{"compound": "NBN* → BN* + N* on Mo(110)", "method": "harmonic transition-state theory on r2SCAN+rVV10//rev-vdW-DF2", "remark": "the same calculation in rev-vdW-DF2 missed its lab check on barriers", "log10 k_fwd (s⁻¹) at 200 °C": 2.5, "log10 k_fwd (s⁻¹) at 300 °C": 4.4, "log10 k_fwd (s⁻¹) at 400 °C": 5.7, "log10 kb (s⁻¹ per site, unit coverages) at 300 °C": 1.6}
{"compound": "am-SiO2 with a surface OH concentration of 4.1 per nm²", "system": "S atom (in a molecule with no bond to the surface; bonded to 3 O and C) of intact adsorbed MeSO3H, adsorbed at an areal density of 0.69/nm²", "method": "r2SCAN ΔSCF on r2SCAN+rVV10 geometries", "remark": "its lab check passed, but had no case like this; one small patch, and a learned potential made the glass; the surface is metastable, as it has a lower form", "BE(S 2p3/2) relative to E_vac of the surface prior to adsorption (single-line experimental calibration) [eV]": 174.30}
{"compound": "vacuum-separated Hf0.5Zr0.5O2 (001) slab containing 12 cation planes and constructed from the non-centrosymmetric orthorhombic structure (space group Pca2_1)", "system": "polar axis along c, alternating Hf and Zr planes, clean surfaces labeled by the as-cut polarization", "method": "r2SCAN+rVV10", "remark": "not checked against measurements; the film left that phase as it relaxed, and what it became depends on the search", "average bond length of 2-fold coordinated O at the positive polar surface [Å]": 2.02, "mean net Bader charge of O coordinated to 2 metal atoms at the positive polar face [e]": -1.27, "average bond length of 3-fold coordinated O at the positive polar surface [Å]": 2.09, "mean net Bader charge of O coordinated to 3 metal atoms at the positive polar face [e]": -1.32}
{"compound": "the reaction SiH3I* → SiH2I* + H* on Ru/Si-terminated CsCl-type RuSi(110)", "method": "harmonic transition-state theory on r2SCAN+rVV10//rev-vdW-DF2", "remark": "the same calculation in rev-vdW-DF2 missed its lab check on barriers; it probably has a faster way to split", "log10 kb (s⁻¹ per site, unit coverages) at 300 °C": 9.5, "base-10 logarithm of the reactive sticking coefficient at 300 °C": 0.0}
{"compound": "amorphous 1:3:2 indium-gallium-zinc oxide", "system": "Ga atom (neighbours O at 1.84, 1.84 and 1.90 Å; H at 1.58 Å; nearest metal In at 3.00 Å; 1.58 Å from the defect) at an O vacancy holding one H (charge -1; as H on metal; the missing O was bonded to 2 In and 1 Ga; nearest metals In at 1.4 Å, In at 1.8 Å, Ga at 2.3 Å, Zn at 3.4 Å and Zn at 3.4 Å)", "method": "r2SCAN ΔSCF", "remark": "not checked against measurements; a learned potential made the glass; metals trap two of the electrons, and in HSE06 such forms are almost never as stable as charge +1; without the cell's charged background, about 0.2 eV higher per unit of positive charge", "ΔEB(Ga 2p) with respect to the pristine-film Ga average [eV]": -0.38}
{"compound": "HCOOH* + F* → HCOO* + HF* step on the (211) surface of Ir", "method": "optB88-vdW//rev-vdW-DF2", "remark": "the same calculation in rev-vdW-DF2 missed its lab check; a lower minimum lies just before the saddle; the saddle is mainly another motion than the bond's breaking", "transition-state energy relative to the separately adsorbed reactants [eV]": 0.06}
{"compound": "bare C54-TiSi2(001)", "system": "reaction Hf(NMe2)4 → Hf(NMe2)3* + NMe2* (Hf(NMe2)4 = tetrakis(dimethylamido)hafnium) at a full inhibitor layer of bis(dimethylamino)dimethylsilane (bound by SiMe2(NMe2)2 → SiC4H12N* + C2H6N*; 1.3 per nm²), 1.57 nm² cell", "method": "r2SCAN+rVV10", "remark": "not checked against measurements; the inhibitors move aside, over an unknown barrier; the slab has a lower form", "ETS − E(separated reactants) [eV]": 2.43, "activation barrier from the adsorbed state [eV]": 3.12, "inhibitor-induced shift in transition-state energy (inhibited minus uninhibited surface, each at its best site) [eV]": 5.25}
{"compound": "B2 nickel monoaluminide", "space_group": "Pm-3m", "system": "Co atom occupying a Ni lattice site (Co_Ni)", "method": "r2SCAN", "remark": "not checked against measurements", "relaxation volume [Å^3]": 0.2, "local magnetic moment on the solute atom [Bohr magnetons]": 1.1, "change in total magnetic moment due to the defect [Bohr magnetons]": 1.5, "strain derivative of the formation energy under tensile biaxial strain in the (001) plane [meV/%]": -1, "strain derivative of the defect formation energy under uniaxial tension along [100] [meV/%]": 0}
{"compound": "the reaction Ru(acac)3* + H* → Ru(acac)2* + Hacac* on Al-terminated RuAl(100)", "system": "Hacac: acetylacetone (enol), acac: acetylacetonate", "method": "RPBE//rev-vdW-DF2", "remark": "this method puts whole depositions too far uphill", "reaction energy relative to isolated adsorbed species, without coadsorbate interactions [eV]": -3.81}
{"compound": "wurtzite Al0.67Sc0.33N containing 2.08 at.% gadolinium relative to total cations", "system": "zero external stress, random alloy modelled by one Al31Sc16GdN48 SQS", "method": "PBEsol", "c-axis longitudinal speed of sound under open-circuit conditions [km s⁻¹]": 8.24}
{"compound": "Cl on O's site in amorphous In-Ga oxide (In:Ga = 1:5)", "system": "at an O site originally bonded to Ga at 1.83 Å, Ga at 1.95 Å, Ga at 1.95 Å, Fermi level at the conduction band minimum, against ½Cl2 and ½O2", "method": "r2SCAN", "remark": "a learned potential made the glass; not checked against measurements; one site in one model; in a larger cell the conduction band may take its electrons", "formation energy in charge state -1 [eV]": 3.38}
{"compound": "amorphous Ta2O5 film surface with an areal OH density of 4.7/nm²", "system": "tetrakis(dimethylamido)molybdenum adsorbed, surface cell area 1.27 nm², p = 10 Pa", "method": "transition-state theory on HSE06-D3(BJ)//r2SCAN+rVV10", "remark": "not checked against measurements; one patch of a glass that a learned potential made; the slab has a lower form", "log10 of the fractional coverage of physisorbed or chemisorbed intact molecules in equilibrium with the gas at 250 °C, not counting reactions": -7.9}
{"compound": "interstitial O in amorphous InGaZnO4 (cooled at 270 K/ps)", "system": "at a site where it rests at charge 0 as a peroxide ion, with O bonded to Zn at 2.00 Å, In at 2.09 Å, and O bonded to In at 2.12 Å, Zn at 2.27 Å, Zn at 2.32 Å, Fermi level at the conduction band minimum, against ½O2", "method": "HISS", "remark": "a learned potential made the glass; not checked against measurements, and a related check on crystals missed; one site in one model", "formation energy in charge state 0 [eV]": 0.73}
{"compound": "abstraction TaI5(g) + CH3(g) → TaI4(g) + CH3I(g)", "method": "transition-state theory with Eckart tunneling on PBE0-D3(BJ)//ωB97X-D3(BJ)", "remark": "not checked against measurements; strong spin-orbit coupling is left out", "log10 k at 100 °C (high-pressure limit, k in cm³ molecule⁻¹ s⁻¹)": -12.3, "log10 k at 200 °C (high-pressure limit, k in cm³ molecule⁻¹ s⁻¹)": -12.3, "log10 k at 300 °C (high-pressure limit, k in cm³ molecule⁻¹ s⁻¹)": -12.3, "log10 k at 400 °C (high-pressure limit, k in cm³ molecule⁻¹ s⁻¹)": -12.3}
{"compound": "MgO (magnesium monoxide)", "space_group": "Fm-3m", "system": "H interstitial (H_i)", "method": "r2SCAN with HSE06 band edges", "max. stable charge state q [e]": 1, "lower limit of the stable charge states [e]": -1}
{"compound": "Ni substituting for W in free-standing monolayer 2H-WSe2", "method": "dielectric-dependent range-separated hybrid r2SCAN", "remark": "such values missed their lab check", "(+/0) donor level above the valence band [eV]": 0.49, "donor ionization energy (+/0) [eV]": 2.09, "CTL (+1/0) w.r.t. vacuum [eV]": -5.28, "acceptor ionization energy (0/−) [eV]": 1.58, "(0/−) acceptor level below the conduction band [eV]": 1.00, "CTL (0/-1) w.r.t. vacuum [eV]": -4.19}
{"compound": "polar orthorhombic (Pca21) HfO2 with Y on 6.25% of the cation sites and Nb on 6.25% of the cation sites", "system": "film orientation (001), +2% biaxial strain, Hf28Y2Nb2O64 simulation cell, one quasi-random structure", "method": "r2SCAN+rVV10", "density [g/cm^3]": 9.665, "effective polar-mode frequency [cm^-1]": 280}
{"compound": "beta-gallium sesquioxide", "space_group": "C2/m", "system": "Hg atom occupying a Ga lattice site (Hg_Ga), 6-coordinate Ga site, mean Ga–O bond length 2.00 Å, spin-only moments 2 μB (charge +1) and 1 μB (charge 0)", "method": "r2SCAN", "remark": "such values missed their lab check", "effective phonon energy ħΩ in charge state +1, along the +1/0 configuration coordinate [meV]": 30, "relaxation energy in charge state 0, from the equilibrium geometry of charge state +1 [eV]": 0.73, "mean number of phonons emitted (Huang–Rhys factor) on relaxing in charge state 0 from the charge +1 geometry": 18, "effective phonon energy ħΩ in charge state 0, along the +1/0 configuration coordinate [meV]": 31, "emission bandwidth at 0 K for electron capture by a center of charge +1 [eV]": 0.45}
{"compound": "Si-O bond breaking by OH⁻(aq) in SiO2 modeled as a Si(OH)3-OSi(OH)3 cluster", "system": "no further explicit waters, etchant at 1 mol/L, associative path", "method": "ωB97M-V/SMD//B3LYP-D4", "remark": "this method missed its lab check; with so few waters the separated reactants lie too high, so the etchant seems too reactive", "ΔG‡(25 °C, largest rise from reactants or any earlier minimum) [kJ mol⁻¹]": 38.5, "base-10 logarithm of the per-bond Eyring rate in s⁻¹ at 25 °C and an etchant concentration of 1 mol L⁻¹": 6.1}
{"compound": "pristine TiN(100)", "system": "MoOF4 adsorbed on a full inhibitor layer of aniline (bound by aniline → C6H6N* + ½ H2; 4.5 per nm²), surface cell area 1.78 nm², p = 10 Pa", "method": "transition-state theory on rev-vdW-DF2//r2SCAN+rVV10", "remark": "not checked against measurements; the adsorbed precursor is ionized, so this holds only at about one per cell; with estimated vibrations", "log10 of the fractional coverage of physisorbed or chemisorbed intact molecules in equilibrium with the gas at 400 °C, not counting reactions": -7.5}
{"compound": "In(acac)3 adsorbed on bare bixbyite In2O3(111)", "system": "molecular adsorption, coverage 0.56 nm⁻²", "method": "r2SCAN+rVV10", "remark": "partly dissociated, with a bond stretched by over 18%", "net QTAIM charge of the adsorbate [e]": -0.04, "vacuum level shift ΔE_vac due to adsorption [eV]": -1.15}
{"compound": "2H-aluminium nitride", "system": "P atom occupying a N lattice site (P_N), charge +1, spin 1/2, about C3v symmetry, nucleus: Al with 4 N at 1.86 to 1.92 Å, 4.79 Å from the atom with the most spin, mean of 3 alike", "method": "r2SCAN on HSE06 geometries", "remark": "the isotropic part lacks core polarization", "a_iso(²⁷Al) [MHz]": 4.51, "axial part b of the aluminum-27 hyperfine interaction (A∥ = A_iso + 2b) [MHz]": 1.55}
{"compound": "vacuum-separated ZrO2 (111) slab containing 5 cation planes and constructed from the non-centrosymmetric orthorhombic structure (space group Pca2_1)", "system": "polar direction c, at the film's own equilibrium in-plane lattice, areas of the bulk-truncated cell, no surface passivation", "method": "r2SCAN+rVV10", "remark": "not checked against measurements", "interlayer spacing between cation layers 1 and 2 (numbered from the positively polarized surface) [Å]": 2.989, "interlayer spacing between cation layers 2 and 3 (numbered from the positively polarized surface) [Å]": 3.021, "interlayer spacing between cation layers 3 and 4 (numbered from the positively polarized surface) [Å]": 3.021, "interlayer spacing between cation layers 4 and 5 (numbered from the positively polarized surface) [Å]": 3.006}
{"compound": "gas-phase ion-pair formation e⁻ + B(CH2SiMe3)Cl2 → BCl2⁻ + CH2SiMe3⁺ (rearranged) + e⁻", "method": "B2GP-PLYP-D3(BJ)//ωB97X-D3(BJ)", "remark": "not checked against measurements", "minimum energy thermochemically required for the reaction at 0 K [eV]": 9.83}